First-principles data

Calculations on a surface Al atom (bonded to 4 N; level with the adsorbate-free surface's top heavy atom) beside reacted F2 (split into 2 × F (on Al)) on clean AlN(10-10) slab (adsorbate coverage of 1.08 per nm²) with r2SCAN+rVV10 (remark: other products may be lower) yield a d_min(Al–N) of 1.80 Å and a largest bond length d(Al–N) of 1.97 Å.